With PET-OMat-S (machine-learned potential), we obtain for Sb_Sn in Ba5In2Sn in Fmmm (substitution level 1/4) a substitution energy E_sub of -0.85 eV. Calculations on Bi substituting for Sn in Ag2MnSnS4 in I-4 (1 in 4) with r2SCAN+rVV10 yield a substitution energy E_sub of 1.48 eV. Calculations on Ir substituting for Sb (3-fold site) in Sb4Te3 in R-3m (1 in 16) with PET-OMat-S (machine-learned potential) yield a substitution energy E_sub of 0.67 eV. With DFT-LDA, we obtain for As_S (site 1 of 2) in AuAgS4 in P2/c (substitution level 1/16) (remark: doubtful: it includes the strain energy of another functional's geometry) a substitution energy E_sub of 0.71 eV. With MACE-MPA-0 (machine-learned potential), we obtain for Fe_Ni in Sr2NiSi3 in Pmm2 (substitution level 1/4) a substitution energy E_sub of 1.00 eV. With optB86b-vdW, we obtain for Sn_Zr in ZrTe5 in Cmcm (substitution level 1/6) (remark: doubtful: it includes the strain energy of another functional's geometry) a substitution energy E_sub of 3.72 eV. Calculations on N_O (site 3 of 4) in Ti6O7 in C2/m (substitution level 1/14) with DFT (r2SCAN) yield a substitution energy E_sub of 2.81 eV. Calculations on Cl_C in Ni6In2C in P4/mmm (substitution level 1/4) with DFT (r2SCAN) yield a substitution energy E_sub of 1.49 eV. With BLYP, we obtain for Fe_V in zircon LuVO4 (substitution level 1/6) (remark: doubtful: it includes the strain energy of another functional's geometry) a substitution energy E_sub of 5.82 eV. Calculations on Si_Ir in L10 VIr in P4/mmm (substitution level 1/16) with r2SCAN+rVV10 yield a substitution energy E_sub of -0.15 eV. With PET-OMat-S (machine-learned potential), we obtain for Zn_Co in SrCo2PAs in I4mm (substitution level 1/10) a substitution energy E_sub of 1.16 eV. With DFT (PBEsol), we obtain for Cl_O in RuO3 in P6322 (substitution level 1/18) a substitution energy E_sub of 0.92 eV. Calculations on Sn substituting for Fe in Rb3FeO3 in C2/m (1 in 6) with mBEEF (remark: doubtful: it includes the strain energy of another functional's geometry) yield a substitution energy E_sub of 0.86 eV. With PBEsol+D3(BJ), we obtain for Sr_Ca in Ca2Al2O5 in Ima2 (substitution level 1/8) (remark: doubtful: it includes the strain energy of another functional's geometry) a substitution energy E_sub of 0.48 eV. With DFT (PBEsol), we obtain for W_V in V2MoIr in Fm-3m (substitution level 1/16) a substitution energy E_sub of 1.06 eV. Calculations on Be substituting for Ga in hexagonal GaTe in P63/mmc (1 in 16) with OFR2 (remark: doubtful: it includes the strain energy of another functional's geometry) yield a substitution energy E_sub of 0.67 eV. Calculations on O_N in Ca3GaN in Pm-3m (substitution level 1/7) with SevenNet-l3i5 (machine-learned potential) yield a substitution energy E_sub of -4.00 eV. Calculations on F_Cl in RbRuCl6 in R-3m (substitution level 1/24) with r2SCAN+D3(BJ)-ATM yield a substitution energy E_sub of -1.50 eV. With mBEEF, we obtain for Ta_Nb in NbRh in P4/mmm (substitution level 1/16) (remark: doubtful: it includes the strain energy of another functional's geometry) a substitution energy E_sub of -0.13 eV. With PET-OMat-S (machine-learned potential), we obtain for Al_In (10-fold site) in Zn2In3 in P63/mmc (substitution level 1/18) a substitution energy E_sub of 0.26 eV. Calculations on W_Pb in beta-PbO2 (substitution level 1/8) with DFT (r2SCAN) yield a substitution energy E_sub of -5.23 eV. Calculations on Ni_Co in CoAuSn6 in R-3 (substitution level 1/4) with r2SCAN+rVV10 yield a substitution energy E_sub of -0.78 eV. With DFT (r2SCAN), we obtain for Ru_Al in Ti5Al2C3 MAX phase (substitution level 1/8) a substitution energy E_sub of 1.48 eV. With vdW-DF3-opt2, we obtain for Sb substituting for Bi in BiTlF6 in R-3 (1 in 4) a substitution energy E_sub of 0.56 eV.